DFT results

r2SCAN-D4//ωB97X-D3(BJ) run on O⁺ fragment ion production via e⁻ + VO(OH)2 → V(OH)2 + O⁺ + 2e⁻ in the gas phase (remark: not checked against measurements) finished: 0 K thermochemical threshold energy = 20.16 eV
LAK with a full core hole on r2SCAN geometries run on InGaZnO4 (amorphous), O atom (neighbours Zn at 1.89 Å (which has 4 O), Zn at 1.91 Å (3 O), In at 2.07 Å (5 O); 2.46 Å from the defect) at an O vacancy (charge 0; the missing O was bonded to 1 In, 1 Ga and 1 Zn; nearest metals In at 1.4 Å, Ga at 1.6 Å, Zn at 2.3 Å, Zn at 2.8 Å and Zn at 3.0 Å) (remark: such values missed their lab check; a learned potential made the glass) finished: O K-edge NEXAFS onset shift referenced to the same atom without the defect = 0.13 eV, shift in the center of gravity of the O K-edge absorption relative to the same atom without the defect = -0.27 eV
ωB97X-D3(BJ) run on gaseous BF2Cl, name: chlorodifluoroborane finished: harmonic normal-mode frequency no. 1 of 6 counted from the lowest = 341 cm^-1, harmonic normal-mode frequency no. 2 of 6 counted from the lowest = 422 cm^-1, harmonic normal-mode frequency no. 3 of 6 counted from the lowest = 604 cm^-1, harmonic normal-mode frequency no. 4 of 6 counted from the lowest = 700 cm^-1, harmonic normal-mode frequency no. 5 of 6 counted from the lowest = 1256 cm^-1, harmonic normal-mode frequency no. 6 of 6 counted from the lowest = 1444 cm^-1
transition-state theory on optB88-vdW//r2SCAN+rVV10 (no better than guessing on published processes) run on clean W(110) surface versus an a-SiO2 surface with 4.1 OH groups per nm², initial uptake of dimethylbis(methylcyclopentadienyl)hafnium with no inhibitor, precursor partial pressure 10 Pa (remark: r2SCAN+rVV10 missed its lab check on sticking probabilities; first steps on ideal surfaces, not a film's selectivity; one patch of a glass that a learned potential made; the slab has a lower form; this approach missed its lab check on selectivity; uptake on W(110) may be too high) finished: base-10 logarithm of the uptake rate on W(110) relative to SiO2 at 150 °C = 0.0, base-10 logarithm of the uptake rate on W(110) relative to SiO2 at 250 °C = 0.1, base-10 logarithm of the uptake rate on W(110) relative to SiO2 at 350 °C = 0.4
rev-vdW-DF2//r2SCAN+rVV10 run on (2×1) Si(100) with one hydrogen atom chemisorbed on each atom of the surface dimers, etch step (*Si)2(*SiH)Si(OH) + H2O(g) + NH3(g) → (*Si)(*SiH)Si(OH)2 + *SiH + NH3(g) (H2O breaking the Si-Si back bond, with NH3 as the proton's relay), A_cell = 1.18 nm² (remark: r2SCAN+rVV10 missed its lab check on barriers; a higher saddle may lie on the way; the saddle covers only a later part of the step) finished: reaction barrier measured from the adsorbed initial state = 1.42 eV, ΔE‡ measured from the separated reactants = 0.38 eV
one-shot HSE06 on r2SCAN+rVV10 orbitals and geometries run on freestanding (-111)-oriented monoclinic ZrO2 (P21/c) thin film with a thickness of 6 cation layers, clean film with 2 La on the Zr sublattice and 1 O vacancy per cell (A = 44 Å²), La in the center layers (remark: not checked against measurements) finished: La dissolution energy from hexagonal-phase La2O3, with monoclinic ZrO2 as by-product = 0.909 eV per La
LAK ΔSCF on r2SCAN geometries run on amorphous oxide of In and Ga in the atomic ratio 1:1, Ga atom (neighbours O at 1.82, 1.88, 1.94, 2.00 and 2.01 Å; nearest metal Ga at 2.99 Å; 2.38 Å from the defect) at interstitial H (charge +1; as a hydroxyl; nearest metals Ga at 2.4 Å, Ga at 2.5 Å, In at 2.5 Å, In at 2.6 Å and Ga at 3.1 Å) (remark: not checked against measurements; a learned potential made the glass; without the cell's charged background, about 0.2 eV higher per unit of positive charge) finished: Ga 2p core-level shift (CLS) from the mean Ga binding energy in the pristine film = 0.12 eV
rev-vdW-DF2//r2SCAN+rVV10 run on (010) facet of YF3, reaction Y(CH3)* + F* + Al(CH3)3(g) → Y(CH3)2* + AlF(CH3)2(g) at a top Y atom (originally bonded to 8 F), 1.66 nm² slab cell (remark: not checked against measurements) finished: reaction energy of the ligand uptake step = 0.82 eV
ωB97M-V//ωB97X-D3(BJ) run on gas-phase dissociation SH(NMe2)⁺ → SH⁺ + NMe2 (remark: not checked against measurements) finished: dissociation energy D_0 = 5.15 eV
PBE0-D3(BJ)//ωB97X-D3(BJ) run on gas-phase dissociative electron attachment e⁻ + Al(iBu)3 → Al(iBu)2⁻ + iBu (remark: not checked against measurements) finished: 0 K thermochemical threshold energy = 2.26 eV
transition-state theory on r2SCAN+rVV10 run on clean (110) surface of tungsten, reaction [C6H13S]* + HfCl4 → Cl* + [C6H13S]HfCl3 at a full inhibitor layer of hexanethiol (bound by HexSH → C6H13S* + ½ H2; 6.1 per nm²), less one molecule per cell,, at a gas pressure of 10 Pa, in a 1.48 nm² simulation cell (remark: not checked against measurements; from a constrained structure, not a true saddle; the reference layer relaxed to a lower form; the top may be a constrained point on the way into the layer; with estimated vibrations) finished: log₁₀ of the Arrhenius prefactor for the surface reaction starting from the adsorbed state, in s⁻¹, at 250 °C = 12.1, log10 of the surface reaction rate constant relative to the adsorbed state, k in s⁻¹, T = 250 °C = -6.6
r2SCAN+rVV10 run on amorphous phase of Si2N2O, reaction Si-O + HBr → Si-Br + H-O of one molecule with one Si-O bond, with the unreacted molecule next to a single site chosen for low TS energy (bond length 1.62 Å, attacked Si bound to 2 O and 2 N, leaving O bound to 2 Si at 120° to the bond) (remark: a learned potential made the glass) finished: distance of the departing oxygen atom from the attacked silicon atom = 1.62 Å, Si(attacked)–Br(molecule) distance = 3.29 Å, distance d(Br–H) between the molecule's Br and the H being transferred = 1.43 Å, d(O_leaving–H_transferred) = 2.70 Å
HSE06 on r2SCAN+rVV10 geometries run on freestanding (001)-oriented monoclinic ZrO2 (P21/c) thin film with a thickness of 6 cation layers, 2 O per face in a 27 Å² surface unit cell, each replaced with 2 F (remark: not checked against measurements; the k-mesh can miss a band edge) finished: χ (bulk CBM, two-surface average) = 4.95 eV
LAK on r2SCAN geometries run on Si3Ge:Ga (P-4m2, [Ga] = 7.5×10²⁰ cm⁻³, 2.08% of Si sites), ordered alloy, periodic array of neutral dopants, site beside 2 Si and 2 Ge, at the undoped r2SCAN lattice, site symmetry mm2, no spin-orbit coupling (remark: not checked against measurements; another form is close in energy, and other methods may prefer it) finished: energy of the conduction valley at 0.33 of the way from Γ to Z relative to the band edge (undoped host) = 0.156 eV, change on doping in the energy of the conduction valley at 0.33 of the way from Γ to Z relative to the band edge = 0.001 eV
rev-vdW-DF2 run on CH3C(C)C(CH2)(CH3)O adsorbed on Ru(0001) finished: q_Bader(ads) = -1.18 e, work function change upon adsorption at one adsorbate per 1.02 nm² = -0.91 eV, top harmonic vibrational frequency of the adsorbed species = 3024 cm^-1
r²SCAN run on amorphous mixed oxide of indium, gallium and zinc in the atomic proportions 1:3:2, O atom (bonded to 1 In, 1 Ga and 2 Zn; to 1 In, 1 Ga and 1 Zn without the defect; 2.80 Å from the defect) at interstitial H (charge -1; as H on metal; nearest metals Zn at 1.6 Å, Ga at 1.8 Å, Zn at 2.8 Å, Zn at 2.9 Å and Ga at 2.9 Å) (remark: not checked against measurements; a learned potential made the glass; usually not the lowest form at this charge; without the cell's charged background, about 0.2 eV higher per unit of positive charge; with the core hole its sign may differ) finished: initial-state O 1s core-level shift (CLS) from the mean O binding energy in the defect-free film = -0.06 eV, initial-state O 1s core-level binding energy shift relative to the same atom in the defect-free structure = 0.06 eV
RPBE//rev-vdW-DF2 run on reaction Ir(acac)3(g) + 9 (CH3)2NNH2(g) → Ir(s) + 9 CH3NCH2(g) + 9 HCN(g) + 6 CO(g) + 39/2 H2(g), acac: acetylacetonate (remark: this method missed its lab check, putting depositions too far uphill) finished: ΔE_rxn (electronic) = 19.56 eV, Gibbs free energy of reaction at 200 °C and 1 bar partial pressure of each gas = -9.51 eV, Gibbs free energy of reaction at 300 °C and 1 bar partial pressure of each gas = -14.36 eV, Gibbs free energy of reaction at 400 °C and 1 bar partial pressure of each gas = -19.25 eV
r2SCAN+rVV10 + SOC run on Re on Mo's site beside a vacancy of S in free-standing monolayer 2H-MoS2 (remark: such values missed their lab check) finished: transition level ε(+1/0) measured from the VBM = 0.42 eV, donor ionization energy (+1/0) = 1.31 eV, (+1/0) transition level referenced to vacuum = -5.70 eV, acceptor ionization energy (0/−1) = 1.56 eV, transition level ε(0/−1) measured down from the CBM = 0.17 eV, (0/-1) transition level referenced to vacuum = -4.56 eV
r2SCAN+rVV10 run on hydroxylated α-Al2O3(0001) surface (15.3 bridging OH/nm²), etch step *Al + *OH + HF(g) → *Al-F + H2O(g) (HF turning OH into H2O), 1.37 nm² slab cell finished: length of the newly formed Al-F bond in the product = 1.79 Å
DFT-LDA run on polar o-ZrO2 co-doped with cation-site Ga (3.12%) and anion-site F (1.56%), no applied stress, one quasirandom Zr31GaO63F supercell, single-domain homogeneous reversal, Pbcm-mediated, O crossing from one side of the cation planes to the other (remark: the same calculation in r2SCAN+rVV10 missed its lab check; real films switch at far lower fields) finished: intrinsic coercive field for forward switching, from the steepest slope of the energy path = 12.7 MV/cm, ideal coercive field from the steepest point of the switching energy profile, backward = 12.7 MV/cm
HSE06 ΔSCF on r2SCAN+rVV10 geometries run on dried amorphous SiO2, with strained, exposed Si and 1.4 free OH per nm², C atom (bonded to H, N and C; one of 2 alike) of intact adsorbed pyridine, coverage 0.69 per nm² (remark: its lab check passed, but had no case like this; one small patch, and a learned potential made the glass; the surface is metastable, as it has a lower form; less sure, as electrons probably drifted into a level that the hole pulls down) finished: BE(C 1s) relative to E_vac of the surface prior to adsorption (single-line experimental calibration) = 292.83 eV
HSE run on cubic diamond (carbon), substitutional Al impurity (remark: the host's gap may be too narrow; not checked against measurements) finished: transition level ε(+1/0) measured from the VBM = 0.17 eV, donor ionization energy (+1/0) = 5.13 eV, acceptor ionization energy (0/−1) = 0.93 eV, transition level ε(0/−1) measured down from the CBM = 4.37 eV
HSE06-D3(BJ)//r2SCAN+rVV10 run on hydroxylated wurtzite ZnO(0001) with 5.6×10¹⁴ cm⁻² bridging OH groups, reaction O-H* + GaCl3 → O-GaCl2* + HCl (first ligand exchange), in-plane supercell area 1.08 nm² (remark: not checked against measurements; the polar slab has an unscreened field) finished: energy of adsorption before reaction, with negative values for bound states = -3.25 eV, net reaction energy including product desorption, from separated reactants to separated products = -1.54 eV, E_rxn with the gaseous product still adsorbed, relative to the separated reactants = -2.07 eV, desorption energy of the gaseous product = 0.53 eV
ωB97M-V//PBE0-D3(BJ) run on gas-phase reaction Al(N(CH3)2)2I → Al(N(CH3)2)I + N(CH3)2 (remark: not checked against measurements) finished: reaction enthalpy at 298 K = 380.8 kJ/mol